First-principles data

According to r²SCAN+rVV10, one sodium atom on an unsupported 1H-MoS2 monolayer with a pair of sulfur vacancies stacked directly above one another in the two faces (where it lands) has a Bader charge on the Na atom of 0.89 e, an atomic moment of sodium by Hirshfeld analysis of 0.00 μ_B, a total magnetic moment of 1 μ_B and a shortest Na-Mo distance of 3.30 Å.
According to r2SCAN, substitutional sodium on an tantalum site in a-Ta36Si14N50 (mean over sites) (remark: a learned potential made the glass) has a Bader charge on the Na atom of 0.81 e, a Bader volume of Na of 6.6 Å^3, an on-site magnetic moment of Na of 0.0 μ_B and a nearest-neighbor distance of Na of 2.23 Å.
At the r²SCAN+rVV10 level, one Na atom on suspended single-layer 1H-MoSe2 with one O substituting for Se on the upper side (where it lands from below) shows a Bader charge on the Na atom of 0.90 e and a shortest Na-Se distance of 2.85 Å.
At the r²SCAN+rVV10 level, one Na atom on free-standing pristine monolayer h-BN, at 2% biaxial tension (where it lands) shows a Bader charge on the Na atom of 0.11 e, an atomic moment of sodium by Hirshfeld analysis of 0.83 μ_B, a total magnetic moment of 1 μ_B, a shortest Na-B distance of 3.85 Å and a shortest Na-N distance of 3.86 Å.
At the r2SCAN level, sodium interstitial in amorphous Al2O3 (charge +1, mean over cells' lowest sites) (remark: a learned potential made the glass) shows a Bader charge on the Na atom of 0.87 e and a total magnetic moment of 0 μ_B.
According to r²SCAN+rVV10, one Na atom on free-standing graphene with a six-atom hole (one ring) whose 6 rim atoms are replaced by N (where it lands) has a Bader charge on the Na atom of 0.92 e, an atomic moment of sodium by Hirshfeld analysis of 0.00 μ_B, a total magnetic moment of 0 μ_B and a shortest Na-N distance of 2.81 Å.